Simulation summary

compound & symmetry & system & method & remark & result \\
\hline
ZrGe2O6 & P-31m & - & TASK & - & directionally averaged hole effective mass (harmonic mean) 1.964 m_e \\
montroydite (HgO) & - & - & r2SCAN+D3(BJ) & doubtful & directionally averaged hole effective mass (harmonic mean) 1.244 m_e \\
hexagonal BaF$_{2}$ & - & P = 16 GPa & DFT-r2SCAN & - & directionally averaged hole effective mass (harmonic mean) 1.956 m_e; median energy of optical transitions 14.27 eV \\
Al$_{7}$PAs$_{2}$Sb$_{4}$ & R3m, no. 160 & P = 6 GPa & DFT-r2SCAN & - & directionally averaged hole effective mass (harmonic mean) 0.306 m_e \\
potassium gold(III) chloride & #14 & [010] axis strained by +2.4%, remaining dimensions unchanged & DFT-PBEsol & - & directionally averaged hole effective mass (harmonic mean) 2.655 m_e; strain energy E$_{s}$ 0.374 meV atom⁻¹; σ (uniaxial, tension positive) 0.307 GPa \\
CaSrSc$_{4}$O$_{8}$ & P-31m, no. 162 & - & DFT-PBEsol & doubtful & directionally averaged hole effective mass (harmonic mean) 2.664 m_e \\
NaHSe & Ama2, no. 40 & - & HSE06+D3(BJ) & doubtful & directionally averaged hole effective mass (harmonic mean) 1.048 m_e \\
C$_{4}$H$_{5}$N$_{3}$O$_{2}$ & P1, no. 1 & P = 6 GPa & vdW-DF-cx & - & directionally averaged hole effective mass (harmonic mean) 1.504 m_e \\
SbOBr & P4/nmm & - & rev-vdW-DF2 & - & directionally averaged hole effective mass (harmonic mean) 0.766 m_e \\
Ba$_{2}$CdSe$_{2}$F$_{2}$ & P-4m2, no. 115 & shear strain of +1.2% between the [100] and [001] directions & DFT-PBEsol & - & directionally averaged hole effective mass (harmonic mean) 0.763 m_e; median energy of optical transitions 5.438 eV; strain energy E$_{s}$ 0.344 meV atom⁻¹; τ 0.378 GPa \\
double perovskite Cs$_{2}$NaYbCl$_{6}$ & - & (001) in-plane biaxial strain of -2.4% & DFT-HSE06 & doubtful & directionally averaged hole effective mass (harmonic mean) 1.655 m_e \\
Tl$_{4}$CdHgSi$_{2}$Se$_{8}$ & P-42m, no. 111 & lattice fixed to that of Tl$_{4}$CdHgSi$_{2}$Te$_{8}$ & MVS & - & directionally averaged hole effective mass (harmonic mean) 1.017 m_e; median energy of optical transitions 4.984 eV \\
AuRhO$_{2}$ & R-3m, no. 166 & shear strain of +3.6% between the [1-100] and [0001] directions & BLYP & doubtful & directionally averaged hole effective mass (harmonic mean) 2.134 m_e \\
FrK$_{2}$AgAu$_{2}$Bi$_{2}$ & C2/m, no. 12 & - & DFT-PBEsol & doubtful & directionally averaged hole effective mass (harmonic mean) 0.253 m_e \\
C7H6N2 & P21 & at 0.5 GPa & r2SCAN+D3(BJ) & doubtful & directionally averaged hole effective mass (harmonic mean) 5.975 m_e \\
Ca$_{5}$MgTe$_{5}$S & Cm, no. 8 & - & DFT-r2SCAN & - & directionally averaged hole effective mass (harmonic mean) 0.437 m_e \\
TiCaAs2O8 & C2/m & same cell size and shape as CaTiP2O8 & DFT-r2SCAN & doubtful & directionally averaged hole effective mass (harmonic mean) 2.531 m_e \\
Cs$_{2}$PdF$_{6}$ & Fm-3m, no. 225 & - & vdW-DF & doubtful & directionally averaged hole effective mass (harmonic mean) 5.046 m_e \\
NaMgSb & P4/nmm, no. 129 & uniaxially strained by +2% along [110] & LAK & - & directionally averaged hole effective mass (harmonic mean) 0.331 m_e; σ (uniaxial, tension positive) 0.424 GPa \\
C6H10Cl4N4Pt & P-1 & at 2 GPa & HISS & doubtful & directionally averaged hole effective mass (harmonic mean) 2.844 m_e \\
Xe & Im-3m, no. 229 & - & SCAN & doubtful & directionally averaged hole effective mass (harmonic mean) 2.087 m_e \\
Ti$_{3}$Pd$_{3}$GeSi$_{2}$ & Imm2, no. 44 & - & DFT-PBEsol & - & directionally averaged hole effective mass (harmonic mean) 0.899 m_e; median energy of optical transitions 2.425 eV \\
AgC$_{2}$N$_{3}$ & Pnma, no. 62 & P = 6 GPa & DFT-r2SCAN & - & directionally averaged hole effective mass (harmonic mean) 2.425 m_e \\
CsICl$_{6}$ & R-3, no. 148 & - & DFT-r2SCAN & doubtful: two programs disagree under PBEsol & directionally averaged hole effective mass (harmonic mean) 2.094 m_e \\